First-principles data

LDA predicts that tetragonal Ca4Cd (space group #87) has an energy of formation of -0.15 eV/atom.
optB86b-vdW predicts that tetragonal Ti3NbMoGa3 (space group #99) (remark: doubtful: it includes the strain energy of another functional's geometry) has an energy of formation of -0.23 eV/atom.
MACE-MPA-0 (machine-learned potential) gives tetragonal V5Mo3 (space group #123) an energy of formation of -0.10 eV/atom.
PBEsol predicts that monoclinic In4Br3Cl (space group #8) has an energy of formation of -0.75 eV/atom.
SevenNet-0 (machine-learned potential) gives tetragonal NiZnAl (space group #131) an energy of formation of -0.35 eV/atom.
PBEsol predicts that GdSnO (space group P4/nmm) has an energy of formation of -2.25 eV/atom.
PBEsol predicts that cubic CuZnGe (space group #216) has an energy of formation of 0.00 eV/atom.
PBEsol gives La2Cu2I (space group P-6m2) an energy of formation of -0.66 eV/atom.
mBEEF predicts that orthorhombic Bi2OS2 (space group #36) has an energy of formation of -0.63 eV/atom.
r²SCAN predicts that monoclinic LiCuGa2SeS3 (space group #8) has an energy of formation of -0.91 eV/atom.
HSE06 predicts that rhombohedral Ge3Si5 (space group #160) has an energy of formation of 0.02 eV/atom.
LDA gives hexagonal CaZnOS (space group #186) (remark: doubtful: it includes the strain energy of another functional's geometry) an energy of formation of -2.11 eV/atom.
LDA predicts that HfNbPtS6 (space group P3m1) (remark: doubtful: it includes the strain energy of another functional's geometry) has an energy of formation of -1.11 eV/atom.
HSE06 gives orthorhombic Ta5V (space group #65) an energy of formation of 0.02 eV/atom.
LDA predicts that rhombohedral MgCdZn3Te5 (space group #160) (remark: doubtful: it includes the strain energy of another functional's geometry) has an energy of formation of -0.44 eV/atom.
WC predicts that monoclinic PbNb2O6 (space group #12) (remark: doubtful: it includes the strain energy of another functional's geometry) has an energy of formation of -2.42 eV/atom.